Computed values

At the r2SCAN level, 81Al₂O₃·14Ta₂O₅·5Nb₂O₅ glass (remark: a learned potential made the glass) shows a static dielectric constant of 10.766.